1. Al$_{4}$GaP$_{5}$ in I$\bar{4}$m2, No. 119: HSE06 mass per unit volume 2.701 g cm⁻³, mean nearest-neighbor separation 2.367 angstrom, cell length a 3.868 angstrom, lattice parameter c 27.33 angstrom, mean distance between the phosphorus site and the 4 closest atoms 2.368 angstrom
2. IrAgS$_{2}$ in P$\bar{3}$m1, No. 164: HSE06 average volume per atom 17.6 Å³ per atom